With rev-vdW-DF2, we obtain for the reaction Co(iPr-amd)2(g) + 7/18 (CH3)2NNH2(g) → Co(s) + 17/9 HiPr-amd(g) + 7/18 CH3NCH2(g) + 5/18 CH3CN(g) + 1/3 HCN(g) (HiPr-amd: N,N'-diisopropylacetamidine, iPr-amd: N,N'-diisopropylacetamidinate) (remark: this method missed its lab check, putting depositions too far uphill) an electronic reaction energy of -0.71 eV, a reaction free energy with each gas at 1 bar (200 °C) of -2.17 eV, a reaction free energy with each gas at 1 bar (300 °C) of -2.45 eV and a reaction free energy with each gas at 1 bar (400 °C) of -2.73 eV. Calculations on the reaction 1/3 [CuCl]3(g) + 1/2 HCHO(g) → Cu(s) + 1/2 CO(g) + HCl(g) with optB88-vdW//rev-vdW-DF2 (remark: this method missed its lab check, putting depositions too far uphill) yield an electronic reaction energy of 0.01 eV, a reaction free energy with each gas at 1 bar (200 °C) of -0.43 eV, a reaction free energy with each gas at 1 bar (300 °C) of -0.51 eV and a reaction free energy with each gas at 1 bar (400 °C) of -0.59 eV. Calculations on the reaction Ni(Me-amd)2(g) → Ni(s) + CH3NC(CH3)NCH2(g) + CH3CHNCH3(g) + HCN(g) + H2(g) (Me-amd: N,N'-dimethylacetamidinate) with r2SCAN+rVV10//rev-vdW-DF2 (remark: this method missed its lab check, putting depositions too far uphill) yield an electronic reaction energy of 2.72 eV, a reaction free energy with each gas at 1 bar (200 °C) of 0.20 eV, a reaction free energy with each gas at 1 bar (300 °C) of -0.25 eV and a reaction free energy with each gas at 1 bar (400 °C) of -0.69 eV. Calculations on the reaction Ti(CH3)Cl3(g) + 2 SiH3N(CH3)2(g) → TiSi2(s) + 2 CH3NCH2(g) + 2 H2(g) + CH4(g) + 3 HCl(g) with optB88-vdW//rev-vdW-DF2 (remark: this method missed its lab check, putting depositions too far uphill) yield an electronic reaction energy of 4.42 eV, a reaction free energy with each gas at 1 bar (200 °C) of 1.25 eV, a reaction free energy with each gas at 1 bar (300 °C) of 0.66 eV and a reaction free energy with each gas at 1 bar (400 °C) of 0.08 eV.